Simulation summary

HSE06 on r²SCAN geometries run on low-density amorphous structure of InGaZnO₄ at 5.53 grams per cubic centimetre, O atom (bonded to 2 In, 1 Ga and 1 Zn; 3.95 Å from the defect) at an O vacancy holding one H (charge -1; as H on metal; the missing O was bonded to 4 In; nearest metals In at 1.9 Å, In at 2.0 Å, In at 2.5 Å, In at 2.7 Å and Ga at 3.6 Å) (remark: such values missed their lab check; a learned potential made the glass; metals trap two of the electrons, and in HSE06 such forms are almost never as stable as charge +1; includes a lasting rearrangement of the glass; the sign means little, as η is near 1) finished: ¹⁷O C_Q = 2.69 MHz